First-principles data

the BH₃* → BH₂* + H* step on the (211) facet of Ir precovered with 1.6 hfac per nm² (1.82 nm² cell, hfac: hexafluoroacetylacetonate) was studied in harmonic transition-state theory on RPBE//rev-vdW-DF2 (remark: an adsorbed state may be short-lived; no saddle, as the path falls straight to the products; may be too fast, as any rise to the separated fragments isn't counted; a reactant or product has no intact minimum; further bonds break past the saddle), where its log10 of the backward rate constant in s⁻¹ (300 °C, per site at unit coverages) equals 10.5.
the elementary reaction Al(C₂H₅)₂(ads) + ZrBr₄(ads) → Al(C₂H₅)₂Br(ads) + ZrBr₃(ads) on the Al-terminated (110) surface of ZrAl₃ (D0_23) was studied in harmonic transition-state theory on r2SCAN+rVV10//rev-vdW-DF2 (remark: the same calculation in rev-vdW-DF2 missed its lab check on barriers; a reactant or product has no intact minimum), where its log10 of the backward rate constant in s⁻¹ (300 °C, per site at unit coverages) equals 11.0.